Calculated properties

Within r²SCAN, a film of a-Hf0.8Dy0.2O1.9 on 4H-SiC (remark: a learned potential made the glass) is found to have a density of the dielectric of 8.800 g/cc and an insulator ε∞ of 3.979.

a film of a-YO1.09N0.27 on single-layer WSe2 was studied in r²SCAN (remark: a learned potential made the glass; this method failed its lab check), where its density of the dielectric equals 4.859 g/cc and its insulator ε∞ equals 4.306.

a film of a-Ba0.6Si0.4O1.4 on GaAs was studied in r²SCAN (remark: a learned potential made the glass; this method failed its lab check), where its density of the dielectric equals 4.398 g/cc and its insulator ε∞ equals 2.859.

a film of a-Dy0.8Si0.2O1.6 on GaN was studied in r²SCAN (remark: a learned potential made the glass), where its density of the dielectric equals 7.271 g/cc and its insulator ε∞ equals 3.515.

amorphous Ta0.9Sc0.1O2.4 on GaN was studied in r²SCAN (remark: a learned potential made the glass), where its density of the dielectric equals 6.589 g/cc and its insulator ε∞ equals 3.896.

Within r²SCAN, amorphous Ta2O5 on InAlAs2 (remark: a learned potential made the glass; this method failed its lab check) is found to have a density of the dielectric of 6.855 g/cc and an insulator ε∞ of 3.909.

Within r²SCAN, a film of a-B0.5Si0.5O1.07N0.46 on GaN (remark: a learned potential made the glass) is found to have a density of the dielectric of 2.163 g/cc and an insulator ε∞ of 2.497.

amorphous Sc0.6La0.4O1.5 on GaN was studied in r²SCAN (remark: a learned potential made the glass), where its density of the dielectric equals 4.844 g/cc and its insulator ε∞ equals 4.187.